With r²SCAN, we obtain for a Zn atom (with a share of the trapped electrons; neighbours O at 1.95, 1.99 and 2.04 Å; nearest metal Zn at 2.47 Å; 1.82 Å from the defect) at an O vacancy (charge 0; the missing O was bonded to 1 Ga and 3 Zn; nearest metals Ga at 1.6 Å, Zn at 1.8 Å, Zn at 1.8 Å, Zn at 3.1 Å and Ga at 3.4 Å) in a-InGaZnO4 (cooling rate 3 K/ps) (remark: a learned potential made the glass) a gain of s electrons in the atom's sphere (relative to the same atom without the defect) of 0.05.
With HISS, we obtain for a Hf_Si-V_O pair in α-quartz silicon dioxide (net magnetization 0 μB (q = +2), 1 μB (q = +1), metastable geometry for q = +1) (remark: it has rearranged away from the named sites; one charge is never the lowest (negative U); an unsure charge correction) a mass-weighted displacement ΔQ between the charge states (+2/+1) of 24.11 amu^½ Å and a largest displacement of an atom between the charge states (+2/+1) of 1.71 Å.